DFT results

Cs2CaPuCl6 (Fm-3m) was studied in r2SCAN+rVV10, where its m<sub>e</sub>* equals 0.63 m_e.
hexagonal CaLaPt<sub>4</sub>In<sub>2</sub> (No. 187) was studied in r²SCAN, where its calculated bandgap energy equals 0.00 eV.
monoclinic K<sub>2</sub>CaZn<sub>2</sub>Se<sub>4</sub> (No. 12) was studied in r2SCAN+rVV10, where its electron effective mass m<sub>e</sub>* along the b direction equals 0.21 m_e, its m<sub>e</sub>* (5° from [100]) equals 0.28 m_e and its electron effective mass along a direction 5° from the reciprocal axis c* equals 0.29 m_e.
Within r²SCAN, tetragonal Eu<sub>2</sub>ZnAl<sub>7</sub> (No. 99) is found to have a nearest-neighbour bond length d(Zn–Al) of 2.47 Å, a nearest-neighbour Al–Al distance of 2.55 Å and a nearest-neighbour bond length d(Eu–Al) of 3.24 Å.
Within r2SCAN+rVV10, tetragonal CaSbSe<sub>2</sub>F (No. 129) is found to have an atomic volume of 22.4 Å³ per atom.
Within r²SCAN, GdCu5 (F-43m) is found to have a mean Gd Bader volume of 15.9 Å3 and a mean Cu Bader volume of 14.0 Å3.
Within HSE06, tetragonal Ba<sub>8</sub>P<sub>5</sub>I (No. 82) is found to have a calculated bandgap energy of 1.77 eV.
In experiments on Ta2GaC (P63/mmc), the density is 13.05 g/cm³ (theoretical density from lattice parameters). Ta<sub>2</sub>GaC MAX phase was studied in r²SCAN, where its shear elastic modulus equals 122 GPa, its Young's modulus E equals 307 GPa, its Poisson's ratio equals 0.26, its density equals 13 g cm⁻³, its bulk modulus B equals 211 GPa and its A<sub>U</sub> equals 0.28.
Within r²SCAN, tetragonal SrWNiP<sub>2</sub> (No. 119) is found to have a total DOS at the Fermi energy calculated with SOC of 0.43 per eV per atom.
Within r²SCAN, monoclinic Sc<sub>4</sub>Mo<sub>2</sub>Sn<sub>3</sub>C<sub>3</sub> (No. 15) is found to have a Drude plasma frequency of 2.23 eV, a √⟨v_F²⟩ of 3.51 ×10⁵ m/s, a ρλ of 41.1 ×10⁻¹⁶ Ω m², a minimum plasma frequency of 1.46 eV, a highest plasma frequency ω<sub>p</sub> in any direction of 2.72 eV and a ρλ product along the best axis of 32.2 ×10⁻¹⁶ Ω m².
orthorhombic HfTa<sub>5</sub>Mn<sub>6</sub> (No. 65) was studied in r²SCAN, where its product of resistivity and electron mean free path along the least favourable axis equals 16.5 ×10⁻¹⁶ Ω m².
Sr2UNpS6 (P21/c) was studied in r2SCAN+rVV10, where its hole effective mass m<sub>h</sub>* at 15° from the (001) normal equals 13 m_e, its hole eff. mass (b direction) equals 18 m_e and its valence-band hole effective mass at an angle of 15° to a equals 49 m_e.
Within r²SCAN, ZrFe3Ge2 (P63/mmc) is found to have an interband ε<sub>2</sub> at 0.5 eV of 75, an interband ε<sub>2</sub> at 0.75 eV of 48, an interband ε<sub>2</sub> at 1 eV of 29, an interband ε<sub>2</sub> at 1.25 eV of 28, an interband ε<sub>2</sub> at 1.5 eV of 29 and an interband ε<sub>2</sub> at 2 eV of 20.
Within r²SCAN, Sr4YZn5 (P4/mmm) is found to have a ΔH<sub>f</sub> of -0.20 eV atom⁻¹.
Within r2SCAN+U, monoclinic Bi<sub>2</sub>ZnVO<sub>6</sub> (No. 8) is found to have a ΔE to next VB (same spin) of 0.89 eV.
Within r²SCAN, monoclinic Mg<sub>4</sub>IrAg (No. 12) is found to have an atomic volume of 18.0 Å³ per atom.